Calculated properties

Formula; Symmetry; System; Method; Remark; Result
beta-Ge3N4; P63/m; -; GGA-PBE; doubtful; direction-averaged hole mass m_h (harmonic mean) 6.383 m_0
monoclinic AlGa2N3; C2/m; -; GGA-PBE; -; direction-averaged hole mass m_h (harmonic mean) 0.665 m_0
monoclinic MoRb2O4; C2/m; +2.25% [100] uniaxial strain, lateral dimensions fixed; GGA-PBEsol; -; "direction-averaged hole mass m_h (harmonic mean) 3.827 m_0; strain energy 1.016 meV per atom; uniaxial stress σ (positive in tension) 0.990 GPa"
orthorhombic Hf3N2O3; Cmcm; uniaxial [100] strain of -0.75%; GGA-PBEsol; -; "direction-averaged hole mass m_h (harmonic mean) 0.872 m_0; strain energy 0.579 meV per atom; uniaxial stress σ (positive in tension) -1.773 GPa"
InAgTi2O6; I-42m; -; MS2; -; direction-averaged hole mass m_h (harmonic mean) 2.160 m_0
orthorhombic Zr3SrBa2O9; Cmmm; -; GGA-PBE; doubtful; direction-averaged hole mass m_h (harmonic mean) 1.228 m_0
CdI2; -; ultrathin sheet, +1% equibiaxial in-plane strain; GLLB-SC; -; direction-averaged hole mass m_h (harmonic mean) 0.675 m_0
PbFCl-type BaFBr; -; -; PBE+D3; -; direction-averaged hole mass m_h (harmonic mean) 1.127 m_0
PbCsBrCl2 perovskite; P4/mmm; under biaxial strain of -3% in the (100) plane; GGA-PBEsol; -; "direction-averaged hole mass m_h (harmonic mean) 0.122 m_0; strain energy 15.25 meV per atom; direction-averaged in-plane stress σ_ip (positive for tension) -2.239 GPa"
orthorhombic GaIn2P3; Imm2; uniaxial [010] strain of -1.6%; GGA-PBEsol; -; "direction-averaged hole mass m_h (harmonic mean) 0.150 m_0; strain energy 2.022 meV per atom; uniaxial stress σ (positive in tension) -1.695 GPa"
Sr2ScNbO6; P4/mmm; -; PBEsol+U; doubtful; direction-averaged hole mass m_h (harmonic mean) 0.749 m_0
tetragonal SnTiCa2O6; I4/m; -; GGA-PBEsol; doubtful; direction-averaged hole mass m_h (harmonic mean) 2.158 m_0
monoclinic ordered InSe0.5S0.5; P21/m; -; PBE+D3(BJ); -; "direction-averaged hole mass m_h (harmonic mean) 0.271 m_0; shear modulus (VRH average) 18.21 GPa; Hill-averaged Young's modulus 46.18 GPa; Poisson's ratio (Hill) 0.268"
rhombohedral In2Sc2YN5; R3m; -; RPBE; -; direction-averaged hole mass m_h (harmonic mean) 0.429 m_0
orthorhombic ordered Cd0.5Mg1.5SnO4; Imm2; sheared by +0.75% between the [010] and [100] axes; GGA-PBEsol; doubtful; direction-averaged hole mass m_h (harmonic mean) 2.273 m_0
trigonal ordered ZnCl1.5Br0.5; P3m1; -; PBE+D4; -; direction-averaged hole mass m_h (harmonic mean) 0.816 m_0
rhombohedral AlInO3; R3c; under biaxial strain of +1% in the (0001) plane; GGA-PBE; doubtful; direction-averaged hole mass m_h (harmonic mean) 3.237 m_0
SbTiNbO6; P-1; +1% biaxial strain in the (001) plane; GGA-PBEsol; -; "direction-averaged hole mass m_h (harmonic mean) 0.911 m_0; strain energy 1.352 meV per atom; direction-averaged in-plane stress σ_ip (positive for tension) 2.057 GPa"
trigonal CaMg2PBi; P3m1; under biaxial strain of +1.2% in the (11-20) plane; GGA-PBEsol; -; "direction-averaged hole mass m_h (harmonic mean) 0.190 m_0; strain energy 1.853 meV per atom; direction-averaged in-plane stress σ_ip (positive for tension) 0.999 GPa"
tetragonal ordered Mg0.5Cd0.5SnO2; P4mm; -; LDA; -; direction-averaged hole mass m_h (harmonic mean) 0.656 m_0
monoclinic TiCe3O8; C2/m; -; r²SCAN; -; direction-averaged hole mass m_h (harmonic mean) 2.491 m_0
monoclinic ordered Mg0.25Cd0.5Zn0.25O; Pm; -; PBEsol+D3(BJ); -; direction-averaged hole mass m_h (harmonic mean) 0.325 m_0
tetragonal ordered Sr0.5Ca0.5TiO3; I-42m; -; GGA-PBE; doubtful; direction-averaged hole mass m_h (harmonic mean) 1.869 m_0
W4S3Se4Te; Cm; -; rev-vdW-DF2; -; direction-averaged hole mass m_h (harmonic mean) 0.932 m_0